Q: What does PBEsol give for Mg₃ZnO₄ in #166?
A: The enthalpy of formation is -2.43 eV per atom.

Q: What does r2SCAN give for Ta₃RuN₄ in #164?
A: The enthalpy of formation is -0.76 eV per atom.

Task: estimate the SevenNet-l3i5 (machine-learned potential) result for Ti₂RhPtAl₂ in #187.
Answer: enthalpy of formation -0.87 eV per atom

Task: estimate the PET-OMAD-S (machine-learned potential) result for Rb₂PdH₆ in #225.
Answer: enthalpy of formation -0.28 eV per atom

Task: estimate the r2SCAN+rVV10 result for Rb₂TeBr₃Cl₃ in #8.
Answer: enthalpy of formation -1.47 eV per atom

Task: estimate the r2SCAN result for Cu₂CdGeS₂Se₂ in #42.
Answer: enthalpy of formation -0.47 eV per atom

Q: What does PBEsol give for Ca3W2As6 in I4/mmm?
A: The enthalpy of formation is -0.39 eV per atom.

Task: estimate the MACE-MPA-0 (machine-learned potential) result for LaPt₂Zn₂ in #123.
Answer: enthalpy of formation -0.83 eV per atom